Calculated properties

## moissanite-6H (SiC), biaxial ε∥ = +0.8%, (11-20) plane
PBEsol results
ΔE vs. the undeformed cell: 2.213 meV atom⁻¹
mean in-plane normal stress in the tension-positive convention: 4.296 GPa

## magnesium zinc oxide MgZnO2 (P4/mmm), biaxial ε∥ = +0.8%, (110) plane
WC results
ΔE vs. the undeformed cell: 1.026 meV atom⁻¹
mean in-plane normal stress in the tension-positive convention: 2.114 GPa